According to r²SCAN, Ga4Al4AsPSb6 in Cm has an E_f of -0.25 eV/atom. At the r²SCAN level, a neutral Se vacancy in Ca2Mn2O2SSe in P1 (32-atom cell, from the pure elements) shows a formation energy E_f of 3.99 eV. According to r²SCAN, Hf₄CoAg in P4/mmm has a net spin moment of 0.15 μB per atom. According to r²SCAN, the (110) surface of ZrRuIn in Cmcm (8.1 Å film) has a surface energy of 1.72 J m-2. According to MACE-MPA-0 (machine-learned potential), Hf₂ZrTiO₂ in C2/m has a VRH shear modulus G of 70.47 GPa, an E_Hill of 186.3 GPa, a max. Γ phonon freq. (computed cell) of 401.5 cm^-1, an E_mix (ref. HfTiO and HfZrO, both P2/m) of 31.68 meV atom⁻¹, a Poisson's ratio νH in the Hill approximation of 0.322 and a polycrystalline P-wave velocity of 5.231 km s⁻¹. At the GGA-PBEsol level, Cu3Pt2Ag4 in Fmm2 shows an E_f of 0.03 eV/atom. At the r²SCAN level, V_Ga⁰ (site 3 of 3) in Ca₂Pt₃InGa₄ in P4̄m2 (periodic cell with 30 atoms) shows a density of states N(E) averaged over approximately EF ± 0.4 eV of 0.435 states/eV per atom. According to HSE03, the MgSn₄Te₅(112̄0) surface in R3̄m (8.8 Å thick film) has a calculated band gap Eg of 1.24 eV.